| Crystal | Space group | Case | Functional | Remark | Result |
|---|---|---|---|---|---|
| CuC6H10O4N2·2H2O | P2_1 | - | r2SCAN+rVV10 | - | rigidity modulus 11 GPa; E-modulus 28 GPa |
| ordered Ba1.5Sr0.5CaMoO6(110) | P-4m2 | - | r2SCAN | - | surface formation energy 0.97 J/m² |
| ordered In0.75Al0.25N | Cm | - | HSE06, with r2SCAN's spin-orbit correction | - | calculated cell absorber E_g 1.42 eV |
| Ti10FeSb5 | I422 | - | PBEsol+DMFT at 600 K with a fixed double counting, paramagnetic | - | DMFT spectral gap in the paramagnetic state 0.0 eV; mass enhancement m*/m from DFT+DMFT 1.40; DMFT-calculated electronic heat capacity coefficient per f.u. 47.9 mJ/(mol K²); largest equal-time local moment along one axis in DMFT 2.01 Bohr magnetons; DMFT long-time local moment along one axis in the paramagnetic state, maximum over sites 0.90 Bohr magnetons |
| Ti3Ge2 | P4/mbm | - | r2SCAN | the magnetic order is undecided | net magnetization 0.00 μB per atom |
| Cu2PdTi2(013) | Immm | - | r2SCAN | - | surface formation energy 1.98 J/m² |
| CoMn | Pm-3m | double counting: fixed, bands: pbesol, kelvin: 600 | PBEsol+DMFT at 600 K with a fixed double counting, paramagnetic | - | DMFT spectral gap in the paramagnetic state 0.0 eV; DMFT local moment m_loc on long timescales 3.22 Bohr magnetons; largest equal-time local moment along one axis in DMFT 3.46 Bohr magnetons |
| Sn2Pr(151) | Cmmm | - | r2SCAN+rVV10 | - | surface formation energy 0.87 J/m² |
| AuSr2Sb | Fm-3m | - | r2SCAN+rVV10 | - | mass density 6.82 g/cm³; signed distance to the hull of all other phases (positive above) 16 meV per atom; cohesion energy 3.68 eV atom⁻¹ |
| NbMg2N3 | C2/c | - | r2SCAN | - | heat of formation -1.25 eV atom⁻¹ |
| K2NiF4-type RuBa2O4 | - | j: 0.2, double counting: following, bands: pbesol, kelvin: 600 | PBEsol+DMFT at 600 K with J = 0.2 eV, paramagnetic | - | DMFT spectral gap in the paramagnetic state 0.0 eV; mass enhancement m*/m from DFT+DMFT 1.49; DMFT-calculated electronic heat capacity coefficient per f.u. 15.1 mJ/(mol K²); DMFT long-time local moment along one axis in the paramagnetic state, maximum over sites 0.52 Bohr magnetons; largest equal-time local moment along one axis in DMFT 1.54 Bohr magnetons |
| Cd2RaP2 | P-3m1 | - | r2SCAN+rVV10 | - | volume 26.4 A^3/atom |